Simulation summary

r²SCAN+U predicts that orthorhombic Ca4MnTiO8 (space group #65) has a magnetic moment of 0.00 μB/atom.